Calculated properties

- triclinic GaSeTe (P1): PBEsol lowest ω_opt(Γ) (< 0 if imaginary) 45.48 cm-1
- MgCu2I4 (I-42m): HSE06 C33 24.60 GPa, C44 12.32 GPa, Poisson's ratio (Hill) 0.282, longitudinal wave velocity of the polycrystalline aggregate 2.551 km s⁻¹, transverse acoustic velocity vT in polycrystalline form 1.404 km s⁻¹, Debye temperature derived from elastic moduli 144.4 K